Calculated properties

Task: estimate the PBEsol result for K2CuPbN6O12 (space group Fmmm, no. 69).
Answer: a 10.61 Å, cell length b 10.61 Å and c-axis lattice parameter 10.62 Å
When K2CuPbN6O12 (Fmmm) is measured, a = 10.75, c = 10.5 Å (β, 275 K, pseudotetragonal Fmmm cell, incommensurate structure, on the paper's own axes).